| compound | case | method | remark | minimum non-bonding separation of adsorbate Cl from surface H [Å] | largest change in W-Cl bond length on adsorption [Å] |
|---|---|---|---|---|---|
| WCl6 adsorbed on α-cristobalite SiO2(101) with 2.4 –OSi(CH3)3 and 2.4 –OH per nm² | non-dissociative adsorption, θ = 0.61 nm⁻² | r2SCAN+rVV10 | one of several forms of this termination | 2.81 | -0.012 |